Computed values

At the r2SCAN+rVV10 level, NaBiIn2Cl6 in P21/c shows a formation energy of -1.3 eV/atom.
According to r²SCAN, BaZr(AsO4)2 in P-3, No. 147 has a distance to the next valence band of 0.00 eV.
According to r2SCAN+rVV10, Tl2YGaCl6 in R-3 has a distance to the next valence band of 0.91 eV.
According to r2SCAN+rVV10, C6H3Br3O2 in P2_12_12_1, No. 19 has a mean Bader basin volume (C) of 9.2 Å³, a mean Bader basin volume (H) of 3.6 Å³, a mean Bader basin volume (O) of 16.2 Å³ and a mean Bader basin volume (Br) of 32.9 Å³.
At the r²SCAN level, SrRh2Sb in R-3m, No. 166 shows a nearest neighbours (Rh–Sb) of 2.64 Å and a nearest neighbours (Sr–Rh) of 3.10 Å.
At the r²SCAN level, LaMg2Ru in Cmcm shows a nearest neighbours (La–Ru) of 2.40 Å and a nearest neighbours (Mg–Ru) of 2.78 Å.
According to r²SCAN, Co2Zn2B in P4/mbm has a resistivity times mean free path along worst axis of 105 ×10⁻¹⁶ Ω m².
At the r2SCAN+rVV10 shifted to the HSE06 gap level, Tl2AgUSe4 in P2/m, No. 10 shows a calculated onset above band gap of 0.14 eV, an onset of direct absorption at 10 per μm of 1.47 eV, a direct absorption at 589 nm of 23 per μm and an efficiency of an ideal solar cell 0.5 μm thick by direct absorption of 25.1 %.
According to r²SCAN, ZrNiRuZn in Pmmm, No. 47 has a quadrupole coupling size (Ni) of 11.7 MHz, a highest NQR line (Ni) of 6.46 MHz, a field gradient Vzz (Ru) of -9.71 ×10²¹ V/m², a field gradient's asymmetry (Ru) of 0.38, a quadrupole coupling size (Ru) of 108 MHz and a highest NQR line (Ru) of 31.5 MHz.
At the HSE level, molybdenum(IV) oxide in Fm-3m, No. 225 shows a calculated band gap of 2.6 eV.
At the r²SCAN level, Nb6InSb in Pm-3, No. 200 shows a mean Bader basin volume (Nb) of 17.4 Å³, a mean Bader basin volume (In) of 20.7 Å³ and a mean Bader basin volume (Sb) of 23.2 Å³.
At the r²SCAN level, Ca4AgGa in P4/mmm shows a nearest neighbours (Ca–Ga) of 3.16 Å and a nearest neighbours (Ca–Ag) of 3.18 Å.
At the r²SCAN level, plutonyl(VI) sulfate in P2_1/c, No. 14 shows an electron mass (at 17° from [10−1]) of 6.7 m_e and an electron mass (along b) of 36 m_e.
At the r²SCAN level, Sc3MgN in Pm, No. 6 shows a nearest neighbours (Sc–N) of 2.20 Å, a nearest neighbours (Sc–Sc) of 3.06 Å and a nearest neighbours (Sc–Mg) of 3.18 Å.
At the HSE level, InSbS2 in R-3m shows a calculated band gap with spin-orbit coupling of 0.00 eV.
According to r²SCAN, TiCrRuGa in F-43m has an electrons per atom (filled shells, Ga 4s) of 1.1, a band centre from the Fermi level (filled shells, Ga 4s) of -7.76 eV, an electrons per atom (filled shells, Ga 4p) of 2.5 and a band centre from the Fermi level (filled shells, Ga 4p) of -3.63 eV.
At the r²SCAN level, CrRhPt in I4mm shows an interband ε2 (3 eV) of 23 and an interband ε2 (5 eV) of 5.6.
According to r²SCAN, Ni2IrPt in P4/mmm, No. 123 has a colour CIELAB (L*) of 89, a colour CIELAB (a*) of 0.00, a colour CIELAB (b*) of 2 and a colour CIELAB (C*) of 2.
According to r²SCAN, WNi6Zn in P4/mmm, No. 123 has a mean Bader basin volume (W) of 13.1 Å³, a mean Bader basin volume (Ni) of 11.1 Å³ and a mean Bader basin volume (Zn) of 10.7 Å³.
According to r²SCAN, Zr6Pd5Cu in P-1 has a volume of 18 Å³/atom.
According to r²SCAN, Li4Pu3SbS8 in R-3m, No. 166 has a nearest neighbours (Li–S) of 2.75 Å, a nearest neighbours (Sb–S) of 2.76 Å and a nearest neighbours (Pu–S) of 2.78 Å.
According to r²SCAN, Sr2RuSbO6 in P2_1/c, No. 14 has a bulk over shear modulus of 2.81, a longitudinal sound speed of 6.17 km/s, a transverse sound speed of 3.03 km/s, a mean sound speed of 3.40 km/s, a Debye temperature of 434 K and a minimum lattice thermal conductivity of 1.2 W/(m K).
At the r2SCAN+rVV10 shifted to the HSE06 gap level, Cs2HfCl4F2 in C2/m, No. 12 shows a refractive index at 589 nm (at 49° from c) of 1.65, a refractive index at 589 nm (along b) of 1.74 and a refractive index at 589 nm (at 38° from a) of 1.74.
According to r²SCAN, Y5RuCu4 in P4/mmm has a width of hyperbolic range of 0.00 eV and a mean interband ε2 from 800 to 2500 nm of 30.